rev-vdW-DF2//r²SCAN+rVV10 run on a-Si3N4 with 4.3 NH2/nm² and 4.3 NH/nm², tetrakis(dimethylamido)hafnium adsorbed on a full inhibitor layer of butanoic acid (bound by nPrCOOH + NH2* → C4H7O2* + NH3; 4.3 per nm²), less one molecule per cell,, cell footprint 1.16 nm² (remark: not checked against measurements; one patch of a glass that a learned potential made; the slab has a lower form) finished: molecular adsorption energy (negative if bound) = -0.67 eV
rev-vdW-DF2//r²SCAN+rVV10 run on bare Ru(0001), phenol adsorbed, 1.01 nm² cell (remark: this method missed its lab check on desorption) finished: molecular adsorption energy (negative if bound) = -2.48 eV
rev-vdW-DF2//r²SCAN+rVV10 run on pristine Mo(110), Mo(CO)6 adsorbed on a full inhibitor layer of 2,2,6,6-tetramethyl-3,5-heptanedione (enol) (bound by Hthd → C11H19O2* + ½ H2; 1.3 per nm²), less one molecule per cell,, cell footprint 1.54 nm² (remark: not checked against measurements; the adsorbed molecule has taken so much charge that it has all but reacted) finished: molecular adsorption energy (negative if bound) = -4.74 eV
r²SCAN+rVV10 run on amorphous Al2O3 with 7.2 OH per nm², MoCl5 adsorbed on a full inhibitor layer of trichloro(propyl)silane (bound by Si(nPr)Cl3 + H* → SiC3H7Cl2* + HCl; 2.7 per nm²), less one molecule per cell,, 1.11 nm² cell (remark: not checked against measurements; one patch of a glass that a learned potential made; the slab has a lower form) finished: molecular adsorption energy (negative if bound) = -1.38 eV
rev-vdW-DF2//r²SCAN+rVV10 run on amorphous HfO2 with 6.7 OH per nm², carrying the product of O-H* + RuCp2 → O-Ru(C5H5)* + CpH, H2 adsorbed, 1.19 nm² cell (remark: not checked against measurements; one patch of a glass that a learned potential made; the reference surface relaxed to a lower form) finished: molecular adsorption energy (negative if bound) = -0.22 eV
optB88-vdW//r²SCAN+rVV10 run on wurtzite CoO(0001) with 5.7 bridging OH per nm² (a model of native cobalt oxide), MoF6 adsorbed, cell footprint 1.40 nm² (remark: not checked against measurements; includes a rearrangement of the surface; this method nearly closes the oxide's gap) finished: molecular adsorption energy (negative if bound) = -2.87 eV
optB88-vdW//r²SCAN+rVV10 run on pristine Cu(111), H2O adsorbed on a full inhibitor layer of acetylacetone (enol) (bound by Hacac → C5H7O2* + ½ H2; 2.7 per nm²), cell footprint 1.48 nm² (remark: r2SCAN+rVV10 missed its lab check on layers' densities and losses; includes a rearrangement of the surface) finished: molecular adsorption energy (negative if bound) = -0.72 eV
ωB97M-V//r²SCAN+rVV10 run on amorphous Si2N2O with 1.7 NH2, 3.4 OH and 3.4 NH per nm², PH3 adsorbed, 1.18 nm² cell (remark: not checked against measurements; one patch of a glass that a learned potential made; the slab has a lower form) finished: molecular adsorption energy (negative if bound) = -0.37 eV
r²SCAN+rVV10 run on amorphous SiO2 film surface with an areal OH density of 4.1/nm², trimethylaluminium adsorbed on a full inhibitor layer of acetic acid (bound by AcOH + OH* → C2H3O2* + H2O; 3.4 per nm²), cell footprint 1.45 nm² (remark: not checked against measurements; one patch of a glass that a learned potential made; the slab has a lower form) finished: molecular adsorption energy (negative if bound) = -1.25 eV
rev-vdW-DF2//r²SCAN+rVV10 run on bare W(110), isopropoxodimethylaluminium adsorbed on a full inhibitor layer of acetic acid (bound by AcOH → C2H3O2* + ½ H2; 7.4 per nm²), less one molecule per cell,, 1.48 nm² cell (remark: not checked against measurements; a better pose may have been missed; the adsorbed precursor has a lower state, perhaps behind a barrier) finished: molecular adsorption energy (negative if bound) = -0.37 eV
optB88-vdW//r²SCAN+rVV10 run on bare TiN(100) surface, butyltrihydroxysilane adsorbed, cell footprint 1.16 nm² (remark: not checked against measurements) finished: molecular adsorption energy (negative if bound) = -1.92 eV
HSE06-D3(BJ)//r²SCAN+rVV10 run on hydroxylated m-ZrO2(-111) with 4.5 bridging OH/nm², acetic acid adsorbed, cell footprint 1.33 nm² (remark: not checked against measurements; includes a rearrangement of the surface) finished: molecular adsorption energy (negative if bound) = -1.56 eV
ωB97M-V//r²SCAN+rVV10 run on amorphous TiO2 with 4.1 OH per nm², HfI4 adsorbed, 1.46 nm² cell (remark: not checked against measurements; one patch of a glass that a learned potential made) finished: molecular adsorption energy (negative if bound) = -2.44 eV
r²SCAN+rVV10 run on clean C54-TiSi2(001), tricarbonyl(trimethylenemethane)ruthenium adsorbed on a full inhibitor layer of butanal (bound by butanal → C4H7O* + H*; 3.8 per nm²), cell footprint 1.57 nm² (remark: not checked against measurements; the inhibitors move aside, over an unknown barrier; the slab has a lower form) finished: molecular adsorption energy (negative if bound) = -0.66 eV
optB88-vdW//r²SCAN+rVV10 run on amorphous MoO3 with 4.1 OH per nm² (a model of molybdenum's native oxide), (cyclopentadienyl)tris(dimethylamido)hafnium adsorbed, 1.46 nm² cell (remark: not checked against measurements; an electron probably moves on adsorption; its electronic state is in doubt; one patch of a glass that a learned potential made) finished: molecular adsorption energy (negative if bound) = -1.40 eV
rev-vdW-DF2//r²SCAN+rVV10 run on Cu2O(100) slab with 5.6 bridge-bonded OH per nm² (native Cu oxide model), HfCl4 adsorbed on a full inhibitor layer of acetic acid (bound by AcOH + OH* → C2H3O2* + H2O; 5.6 per nm²), less one molecule per cell,, cell footprint 1.43 nm² (remark: not checked against measurements; includes a rearrangement of the surface) finished: molecular adsorption energy (negative if bound) = -1.34 eV
r²SCAN+rVV10 run on p(2×2) asymmetric-dimer structure of clean Ge(100), PCl3 adsorbed, cell footprint 1.28 nm² finished: molecular adsorption energy (negative if bound) = -0.95 eV
HSE06-D3(BJ)//r²SCAN+rVV10 run on AlN(0001) with three NH2 and one NH3 per four surface Al atoms, MoF6 adsorbed, cell footprint 1.00 nm² (remark: not checked against measurements; includes a surface proton's move; the polar slab has an unscreened field) finished: molecular adsorption energy (negative if bound) = -1.60 eV
HSE06-D3(BJ)//r²SCAN+rVV10 run on NH2/H-terminated Si(100)-(2×1) (one of each per dimer, all NH2 on the same side of the dimer row), butanethiol adsorbed, cell footprint 1.18 nm² (remark: not checked against measurements) finished: molecular adsorption energy (negative if bound) = -0.61 eV